formula & symmetry & measured & theory & result \\
\hline
Ga2CrVO6 & R3 & - & r2SCAN+U & hole effective mass in the ab plane 7.8 m0; c-axis hole mass m$_h$,c 5.7 m0 \\
Zn$_2$FeTaO$_6$ & No. 11 & - & r2SCAN+U & hole effective mass along the b axis 3.0 m0; m* of holes at 7° from the normal to (100) 3.7 m0; m* of holes at 7° from the c-axis 7.0 m0 \\
C$_6$H$_{16}$Br$_4$Cu$_2$N$_2$ & No. 14 & - & r2SCAN+rVV10 & m* of holes at 4° from the c-axis 4.7 m0; hole effective mass along the b axis 20 m0; m* of holes at 4° from the normal to (100) 43 m0 \\
NaTlBr2 & R-3m & - & r2SCAN+rVV10 & hole effective mass in the ab plane 1.6 m0; c-axis hole mass m$_h$,c 0.37 m0 \\
TaNb$_3$(PO$_4$)$_6$ & No. 146 & - & r2SCAN & hole effective mass in the ab plane 26 m0; c-axis hole mass m$_h$,c 11 m0 \\
rhombohedral Cs2CeCo2O6 & R-3m, no. 166 & - & r2SCAN+U & hole effective mass in the ab plane 7.3 m0 \\
Ba$_2$Pd(AsO$_4$)$_2$ & No. 12 & - & r2SCAN & hole effective mass along the b axis 2.2 m0 \\
CaBi$_2$Se$_4$ & No. 63 & - & r2SCAN+rVV10 & c-axis hole mass m$_h$,c 0.27 m0; hole effective mass along the b axis 1.0 m0; hole effective mass along a 1.9 m0 \\
Li$_2$FeCrO$_4$ & No. 2 & - & r2SCAN+U & hole effective mass m$_h$* at 6° from [010] 2.0 m0; m* of holes at 15° from the c-axis 4.4 m0; m* of holes at 13° from the normal to (100) 10 m0 \\
CuSbS2 & Pnma & - & r2SCAN+rVV10 & hole effective mass along a 1.3 m0; c-axis hole mass m$_h$,c 1.3 m0; hole effective mass along the b axis 1.4 m0 \\
Hf$_2$ON$_2$ & No. 1 & - & r2SCAN & hole effective mass along a direction 11° from [011] 1.0 m0; hole effective mass along a direction 11° from [01$\bar{1}$] 2.7 m0; m* of holes at 6° from the normal to (100) 3.5 m0 \\
Li$_{10}$Zn$_3$Ge$_4$O$_{16}$ & No. 1 & - & r2SCAN & hole effective mass along the b axis 3.4 m0; hole effective mass along a 10 m0; c-axis hole mass m$_h$,c 39 m0 \\
BrF$_5$ & No. 36 & - & r2SCAN+rVV10 & c-axis hole mass m$_h$,c 1.2 m0; hole effective mass along a 2.0 m0; hole effective mass along the b axis 42 m0 \\
CaAl$_{12}$Si$_4$O$_{27}$ & No. 147 & - & r2SCAN & hole effective mass in the ab plane 7.7 m0; c-axis hole mass m$_h$,c 10 m0 \\
SrTcN$_3$ & No. 15 & - & r2SCAN & hole effective mass along a direction 25° from [101] 3.3 m0; hole effective mass along a direction 7° from [10$\bar{1}$] 4.0 m0; hole effective mass along the b axis 6.2 m0 \\
BaSb & No. 187 & - & r2SCAN+rVV10 & hole effective mass in the ab plane 1.2 m0; c-axis hole mass m$_h$,c 0.44 m0 \\
C18H11ClN2S & P-1 & - & r2SCAN+rVV10 & hole effective mass m$_h$* at 3° from [010] 6.8 m0; hole effective mass along a direction 9° from [101] 40 m0 \\
Ag2PtF6 & R-3 & - & r2SCAN+rVV10 & hole effective mass in the ab plane 8.5 m0; c-axis hole mass m$_h$,c 21 m0 \\
K$_2$TbTmS$_4$ & No. 10 & - & r2SCAN+rVV10 & hole effective mass along the b axis 0.61 m0; hole effective mass along a 0.61 m0; out-of-plane hole effective mass (⊥ ab) 3.7 m0 \\
C$_{22}$H$_{16}$O & No. 2 & - & r2SCAN+rVV10 & effective hole mass along a direction 27° from the a axis 2.2 m0; hole effective mass along a direction 18° from [111] 4.0 m0; hole effective mass m$_h$* at 14° from [010] 12 m0 \\
Rb3CuCl5 & Ibam & - & r2SCAN+rVV10 & hole effective mass along the b axis 2.7 m0; c-axis hole mass m$_h$,c 3.5 m0; hole effective mass along a 34 m0 \\
Sr$_2$RhIrO$_8$ & No. 2 & - & r2SCAN & hole effective mass m$_h$* at 4° from [010] 0.74 m0; hole effective mass along a direction 26° from [1$\bar{1}$1] 4.9 m0; hole effective mass at 18° from the normal to the ab plane 11 m0 \\
Ca3Fe4Mo6O24 & P-1 & - & r2SCAN+U & hole effective mass along a direction 7° from [111] 2.9 m0; hole effective mass along a direction 17° from [10$\bar{1}$] 6.4 m0; hole effective mass m$_h$* at 16° from [010] 13 m0 \\
Fr3Ge2Cl7 & I4/mmm & - & r2SCAN+rVV10 & hole effective mass in the ab plane 0.14 m0 \\
CdNiPuO$_6$ & No. 15 & - & r2SCAN+U & hole effective mass along a 3.0 m0; hole effective mass along the b axis 12 m0; out-of-plane hole effective mass (⊥ ab) 21 m0 \\
MnInSn$_2$S$_5$ & No. 4 & - & r2SCAN+rVV10 & hole effective mass at 17° from the normal to the ab plane 0.51 m0; hole effective mass along the b axis 0.52 m0; effective hole mass along a direction 17° from the a axis 3.2 m0 \\
LaCuOSe & No. 129 & LaCuOSe (P4/nmm): hole mass 1.6 m_e (1.7e+21 carriers per cm³, 298 K, Mg-doped, degenerate p-type, epitaxial film, free-carrier absorption), hole mass 1.6 m_e (film, 1.7e+21 carriers per cm³, Mg-doped, degenerate, Drude analysis with Hall data, free-carrier absorption) & r2SCAN & hole effective mass in the ab plane 0.64 m0; c-axis hole mass m$_h$,c 3.3 m0 \\
Li2PbNpBr8 & P-1 & - & r2SCAN+rVV10 & m* of holes at 4° from the c-axis 0.72 m0; hole effective mass along a direction 12° from [1$\bar{1}$0] 2.5 m0; hole effective mass along a direction 8° from [110] 12 m0 \\
SrLaAgS3 & Pnma & - & r2SCAN & c-axis hole mass m$_h$,c 0.55 m0; hole effective mass along the b axis 1.2 m0; hole effective mass along a 1.5 m0 \\
C$_9$H$_{15}$NO$_8$ & No. 4 & - & r2SCAN+rVV10 & hole effective mass along a 2.0 m0 \\
Na$_5$AgS$_3$ & No. 15 & - & r2SCAN & c-axis hole mass m$_h$,c 0.81 m0; hole effective mass along the b axis 3.9 m0; effective hole mass m$_h$ along the reciprocal axis a* 18 m0 \\
TaO$_2$ & No. 88 & - & r2SCAN & hole effective mass in the ab plane 9.3 m0; c-axis hole mass m$_h$,c 2.7 m0 \\